First-principles data

At the optB88-vdW level, Ca4 Mg1 S4 Te1 [Immm] (remark: doubtful: the cell and its end members may not have kept one structure) shows a formation energy referenced to the Immm phases of Ca4MgS5 and Ca4MgTe5 of 45.43 meV/atom.